{"formula": "cubic LaAlO3", "sg": "Pm-3m", "case": "+3% uniaxial strain along [001], other dimensions held", "xc": "PET-OMat-S (machine-learned potential)", "energy relative to the unstrained cell [meV/atom]": 9.239, "uniaxial stress, positive in tension [GPa]": 8.563}
{"formula": "zinc-blende GaN", "sg": "F-43m", "case": "+2% biaxial strain in the (001) plane", "xc": "PET-MAD-S 1.6 (machine-learned potential)", "energy relative to the unstrained cell [meV/atom]": 7.280, "mean in-plane stress, positive in tension [GPa]": 4.958}
{"formula": "InGaAlP3", "sg": "Cm", "case": "+0.5% uniaxial strain along [010]", "xc": "GFN1-xTB (tight binding)", "energy relative to the unstrained cell [meV/atom]": 0.151, "uniaxial stress, positive in tension [GPa]": 0.447}
{"formula": "SnSiO₄", "sg": "P2, no. 3", "case": "uniaxial strain ∥ [010]: -1%", "xc": "DFT-PBEsol", "energy relative to the unstrained cell [meV/atom]": 0.266, "uniaxial stress, positive in tension [GPa]": -0.312}
{"formula": "BiIn₇Au₄", "sg": "Amm2, no. 38", "case": "+0.8% (100) biaxial strain", "xc": "PET-OMat-S (machine-learned potential)", "energy relative to the unstrained cell [meV/atom]": 0.568, "mean in-plane stress, positive in tension [GPa]": 0.442}
{"formula": "NiCo₂Fe", "sg": "C2/m, no. 12", "case": "uniaxial strain ∥ [010]: -1.5%", "xc": "PET-OMat-S (machine-learned potential)", "energy relative to the unstrained cell [meV/atom]": 1.753, "uniaxial stress, positive in tension [GPa]": -3.491}
{"formula": "YbBaPBr", "sg": "R3m, no. 160", "case": "uniaxial strain ∥ [0001]: -3.6%", "xc": "PET-OMat-S (machine-learned potential)", "remark": "doubtful: it relaxed to a cell whose proportions differ from the given one's by over 8%", "energy relative to the unstrained cell [meV/atom]": 3.448, "uniaxial stress, positive in tension [GPa]": -1.085}
{"formula": "ZnMg₂O₃", "sg": "P3̄m1, no. 164", "case": "-1.2% (0001) biaxial strain", "xc": "rigid-ion Morse (force field)", "energy relative to the unstrained cell [meV/atom]": 3.139, "mean in-plane stress, positive in tension [GPa]": -4.565}
{"formula": "WMoS2Se2", "sg": "P3m1", "case": "+1% biaxial strain in the (0001) plane", "xc": "PBE+D3(BJ)", "energy relative to the unstrained cell [meV/atom]": 2.799, "mean in-plane stress, positive in tension [GPa]": 2.505}
{"formula": "Zr₂SrBa₃O₈", "sg": "Amm2, no. 38", "case": "+3% strain along [001], no Poisson relaxation", "xc": "DFT-r2SCAN", "energy relative to the unstrained cell [meV/atom]": 8.053, "uniaxial stress, positive in tension [GPa]": 5.208}
{"formula": "Al4PAs3", "sg": "R3m", "case": "-1.5% biaxial strain in the (0001) plane", "xc": "DFT-PBEsol", "energy relative to the unstrained cell [meV/atom]": 5.758, "mean in-plane stress, positive in tension [GPa]": -2.675}
{"formula": "Ruddlesden-Popper Sr2TiO4", "sg": "I4/mmm", "case": "-1% biaxial strain in the (110) plane", "xc": "DFT-PBE", "energy relative to the unstrained cell [meV/atom]": 2.465, "mean in-plane stress, positive in tension [GPa]": -2.676}